Task: estimate the PET-OMat-S (machine-learned potential) result for the (110) surface of ordered W0.625Mo0.375 [#123] (4.4 Å thick).
Answer: γ_surf 2.89 J/m²